An Au atom occupying a Pd lattice site (AuPd) in YPdGe$_2$ [#12] (1 in 8) was studied in DFT (PBEsol), where its N(E) within ~0.4 eV of E$_F$ equals 0.341 states/eV per atom.